HSE06 on r2SCAN+rVV10 geometries predicts that P21/c HfO2 with 12.5% of the cations replaced by Ce (lattice-matched to the polar phase's (001) plane under 0% biaxial strain, own minimum-energy orientation, cation disorder from a single Hf28Ce4O64 SQS) (remark: not checked against measurements) has a highest filled level relative to the polar Pca21 film's (aligned at the anions) of -0.08 eV and a lowest empty level relative to the polar Pca21 film's (aligned at the anions) of 0.08 eV.
HSE06 on r2SCAN+rVV10 geometries predicts that polar orthorhombic (Pca21) ZrO2 with Ba on 6.25% of the cation sites and compensating vacancies on 3.12% of the O sites (clamped to the polar phase's (001) plane at -2% biaxial strain, in its own lowest orientation, one quasi-random Zr30Ba2O62 cell) (remark: not checked against measurements) has a highest filled level relative to the polar Pca21 film's (aligned at the anions) of -0.08 eV and a lowest empty level relative to the polar Pca21 film's (aligned at the anions) of -0.05 eV.
HSE06 on r2SCAN+rVV10 geometries gives t-phase Hf0.5Zr0.5O2 (P42/nmc) with 6.25% Ba (cation-site basis) and 3.12% compensating O vacancies (O-site basis) (lattice-matched to the polar phase's (001) plane under -2% biaxial strain, own minimum-energy orientation, cation disorder from a single Hf15Zr15Ba2O62 SQS) (remark: not checked against measurements; the tetragonal cell is distorted, and is tetragonal only on average) a highest filled level relative to the polar Pca21 film's (aligned at the anions) of -0.10 eV and a lowest empty level relative to the polar Pca21 film's (aligned at the anions) of 0.00 eV.
HSE06 on r2SCAN+rVV10 geometries gives vacancy-compensated La-doped Pca2₁ Hf0.5Zr0.5O2, La on 12.5% of cation sites and vacancies on 3.12% of O sites (lattice-matched to the polar phase's (111) plane under +2% biaxial strain, own minimum-energy orientation, cation disorder from a single Hf14Zr14La4O62 SQS) (remark: not checked against measurements; the polar phase is strongly distorted; the best-oriented polar phase is strongly distorted) a highest filled level relative to the polar Pca21 film's (aligned at the anions) of 0.00 eV and a lowest empty level relative to the polar Pca21 film's (aligned at the anions) of 0.04 eV.
HSE06 on r2SCAN+rVV10 geometries predicts that antipolar orthorhombic (Pbca) HfO2 with Sc on 12.5% of the cation sites and compensating vacancies on 3.12% of the O sites (clamped to the polar phase's (001) plane at +2% biaxial strain, in its own lowest orientation, one quasi-random Hf28Sc4O62 cell) (remark: not checked against measurements) has a highest filled level relative to the polar Pca21 film's (aligned at the anions) of -0.04 eV and a lowest empty level relative to the polar Pca21 film's (aligned at the anions) of -0.20 eV.
HSE06 on r2SCAN+rVV10 geometries gives tetragonal (P42/nmc) ZrO2 with Ti on 12.5% of the cation sites (clamped to the polar phase's (001) plane at -2% biaxial strain, in its own lowest orientation, one quasi-random Zr28Ti4O64 cell) (remark: not checked against measurements) a highest filled level relative to the polar Pca21 film's (aligned at the anions) of -0.10 eV and a lowest empty level relative to the polar Pca21 film's (aligned at the anions) of 0.09 eV.
HSE06 on r2SCAN+rVV10 geometries gives ZrO2:Zn (3.12 cat%) in the monoclinic P21/c phase with compensating V_O on 1.56% of sites (lattice-matched to the polar phase's (001) plane under +2% biaxial strain, own minimum-energy orientation, cation disorder from a single Zr31ZnO63 SQS) (remark: not checked against measurements) a highest filled level relative to the polar Pca21 film's (aligned at the anions) of -0.04 eV and a lowest empty level relative to the polar Pca21 film's (aligned at the anions) of 0.23 eV.
HSE06 on r2SCAN+rVV10 geometries gives vacancy-compensated Mg-doped Pca2₁ Hf0.5Zr0.5O2, Mg on 6.25% of cation sites and vacancies on 3.12% of O sites (lattice-matched to the polar phase's (001) plane under 0% biaxial strain, own minimum-energy orientation, cation disorder from a single Hf15Zr15Mg2O62 SQS) (remark: not checked against measurements) a highest filled level relative to the polar Pca21 film's (aligned at the anions) of 0.00 eV and a lowest empty level relative to the polar Pca21 film's (aligned at the anions) of 0.00 eV.
HSE06 on r2SCAN+rVV10 geometries predicts that polar orthorhombic (Pca21) HfO2 with Ca on 6.25% of the cation sites and compensating vacancies on 3.12% of the O sites (clamped to the polar phase's (111) plane at +2% biaxial strain, in its own lowest orientation, one quasi-random Hf30Ca2O62 cell) (remark: not checked against measurements) has a highest filled level relative to the polar Pca21 film's (aligned at the anions) of 0.00 eV and a lowest empty level relative to the polar Pca21 film's (aligned at the anions) of 0.00 eV.
HSE06 on r2SCAN+rVV10 geometries gives antipolar orthorhombic (Pbca) Hf0.5Zr0.5O2 with uncompensated vacancies on 1.56% of the O sites (clamped to the polar phase's (001) plane at 0% biaxial strain, in its own lowest orientation, one quasi-random Hf16Zr16O63 cell) (remark: not checked against measurements) a highest filled level relative to the polar Pca21 film's (aligned at the anions) of -0.03 eV and a lowest empty level relative to the polar Pca21 film's (aligned at the anions) of 0.00 eV.
HSE06 on r2SCAN+rVV10 geometries predicts that vacancy-compensated Ca-doped ZrO2 in the antipolar Pbca structure, 6.25% Ca on cation sites, 3.12% V_O on O sites (lattice-matched to the polar phase's (111) plane under 0% biaxial strain, own minimum-energy orientation, cation disorder from a single Zr30Ca2O62 SQS) (remark: not checked against measurements; the polar phase is strongly distorted) has a highest filled level relative to the polar Pca21 film's (aligned at the anions) of -0.14 eV and a lowest empty level relative to the polar Pca21 film's (aligned at the anions) of -0.36 eV.
HSE06 on r2SCAN+rVV10 geometries predicts that monoclinic (P21/c) ZrO2 with Al on 6.25% of the cation sites and Ta on 6.25% of the cation sites (clamped to the polar phase's (001) plane at 0% biaxial strain, in its own lowest orientation, one quasi-random Zr28Al2Ta2O64 cell) (remark: not checked against measurements) has a highest filled level relative to the polar Pca21 film's (aligned at the anions) of -0.05 eV and a lowest empty level relative to the polar Pca21 film's (aligned at the anions) of -0.23 eV.